Calculated properties

Within HSE, a Ge vacancy near the interface of pseudomorphic Si₀.₅Ge₀.₅ on Si(001) (7.7 Å from interface 1 on the Si₀.₅Ge₀.₅ side, at a site with 3 Ge and 1 Si nearest neighbours) (remark: one site in one model; one charge is only metastable; a nearby site is lower; a lower state of another sort isn't counted; this method missed its lab check) is found to have a vertical CTL from q = +1 to q = 0 with respect to the Si₀.₅Ge₀.₅ VBM of -0.21 eV, a lattice relaxation energy following the vertical +1 → 0 transition of 0.18 eV and a 1D configuration coordinate offset ΔQ, charge states +1/0 of 4.3 amu^½ Å.
Within HSE, a near-interface Si vacancy in SiO₂/Si₀.₅Ge₀.₅(001) with the Si₀.₅Ge₀.₅ strained to match Si (4.9 Å from interface 1 on the Si₀.₅Ge₀.₅ side, at a site with 2 Ge and 2 Si nearest neighbours) (remark: one site in one model; a nearby site is lower; a lower state of another sort isn't counted; a broken-symmetry spin state; this method missed its lab check) is found to have a vertical CTL from q = 0 to q = -1 with respect to the Si₀.₅Ge₀.₅ VBM of 0.42 eV, a lattice relaxation energy following the vertical 0 → -1 transition of 0.35 eV, a vertical CTL from q = -1 to q = 0 with respect to the Si₀.₅Ge₀.₅ VBM of -0.12 eV, a lattice relaxation energy following the vertical -1 → 0 transition of 0.19 eV and a 1D configuration coordinate offset ΔQ, charge states 0/-1 of 4.3 amu^½ Å.